We ran HSE06 on tetragonal TaFePd14 (P4/mmm) and found that its density of states within about 0.4 eV of the Fermi energy is 0.540 states/eV per atom, its spin polarisation near the Fermi level is -28.73 % and its largest local magnetic moment (spin contribution) is 3.845 Bohr magnetons.
We ran PBEsol on a neutral Li interstitial in Ga3AlN2As2 (Pm) (32-atom cell) and found that its density of states within about 0.4 eV of the Fermi energy is 0.120 states/eV per atom.
When a Ba(K)⁰ center in orthorhombic K2BaCuN6O12 (Fmmm) (supercell of 44 atoms) is calculated with PBEsol, the density of states within about 0.4 eV of the Fermi energy is 0.118 states/eV per atom, the spin polarisation near the Fermi level is -36.05 %, the M_tot per cell is 1 Bohr magnetons and the largest local magnetic moment (spin contribution) is 0.286 Bohr magnetons.
When hexagonal CaAg6Ga4 (P-6m2) is calculated with HSE06, the density of states within about 0.4 eV of the Fermi energy is 0.299 states/eV per atom.